Calculated properties

Formula  System  Theory  Wiberg bond index between Mn and the ligand's phosphoryl O  Lowest Mn–OH2 Wiberg bond index  max. WBI(Mn–OH2)
[Mn(H2PO4)(H2O)5]²⁺(aq)  octahedral, quintet, ligand bound by 1 phosphoryl O, protonated at phosphoryl O ×2; ligand, in any protonation state: phosphate  ωB97M-V/SMD//B3LYP-D4 with no outer waters  0.57  0.18  0.34